Simulation summary

formula	space group	case	functional	remark	3D migration energy barrier E$_{m}$ without zero-point correction [eV]	E$_{m}$ (3D diffusion, with ZPE) [eV]
titanium disilicide	#70	interstitial N ($\mathrm{N_{i}}$) diffusion	r²SCAN	not checked against measurements	1.03	0.99